{"compound": "manganese", "space_group": "Cmcm, no. 63", "system": "neutral H_i, 24-atom supercell, elemental reference states", "method": "DFT (LDA)", "remark": "doubtful: it includes the strain energy of another functional's geometry", "E_f [eV]": -0.48}
{"compound": "LaFeCN (100) surface", "space_group": "P4/nmm, no. 129", "system": "slab thickness = 5.4 Å", "method": "BLYP", "electronic DOS in a window of about ±0.2 eV centered on the Fermi energy [states/eV per atom]": 0.706, "DOS spin polarization near E_F [%]": -12.37, "maximum spin magnetic moment on a single atom [μB]": 2.078}